Computed values

With r2SCAN+U, we obtain for SrCoF4 (space group I4/mcm) a density of 4.33 g/cm³.
With r2SCAN+rVV10, we obtain for BaSrPdIn (space group R3m) (remark: elastically unstable) a density of 4.78 g/cm³.
Calculations on Ba2SnTe5 (space group Cm) with r2SCAN+rVV10 yield a density of 5.63 g/cm³. When Ba2SnTe5 (orthorhombic) is measured, the density is 5.953 g/cm³ (single crystal, calculated from lattice parameters, X-ray).
With DFT (r2SCAN), we obtain for MgNi2Si2 (space group Cmcm) a density of 4.71 g/cm³.
Calculations on BaGdO3 (space group R-3c) with DFT (r2SCAN) yield a density of 6.80 g/cm³.
With r2SCAN+rVV10, we obtain for Ba5P3 (space group P6_3/mcm) a density of 4.63 g/cm³.
With r2SCAN+U, we obtain for RaLaCo2O5 (space group C2/m) a density of 7.39 g/cm³ and a formation energy with spin-orbit coupling of -2.322 eV/atom.
Calculations on Ba2V2O5 (space group P4/mmm) with r2SCAN+U yield a density of 5.88 g/cm³.
With DFT (r2SCAN), we obtain for Pd4AgAu5 (space group P4/mmm) a density of 15.2 g/cm³.
With DFT (r2SCAN), we obtain for Ni2Pd (space group Fd-3m) a density of 10.2 g/cm³.
With DFT (r2SCAN), we obtain for La3FeAl3Ge2 (space group P-62m) a density of 5.73 g/cm³.
With DFT (r2SCAN), we obtain for Bi2TaO5F (space group Pca21) a density of 9.47 g/cm³.
Calculations on indium(I) tetrafluoroborate (InBF4) (space group Pmn2_1) with DFT (r2SCAN) yield a density of 3.30 g/cm³.
With r2SCAN+U, we obtain for manganese sulphate (MnSO4) (space group F-43m) a density of 1.93 g/cm³. As measured, MnSO4 (α, Cmcm) has a density of 3.46 g/cm³ (X-ray density, from lattice constants).
Calculations on In7Ga3Sn2 (space group P2/m) with DFT (r2SCAN) (remark: elastically unstable) yield a density of 6.47 g/cm³.
Calculations on Bi2ZnZrO6 (space group R3) with DFT (r2SCAN) (remark: elastically unstable) yield a density of 8.06 g/cm³.